DFT results

| Compound | Symmetry | Functional | Absorption of a small sphere in water (400 to 700 nm) [μm²/μm³] | Absorption of a small sphere in water (700 to 1350 nm) [μm²/μm³] |
|---|---|---|---|---|
| Pt8Cu3B2 | C2/m | r2SCAN meta-GGA | 15 | 4.5 |
| Sr$_2$ZnBiSb | P2$_1$/m | r2SCAN+rVV10 | 9.2 | 2.1 |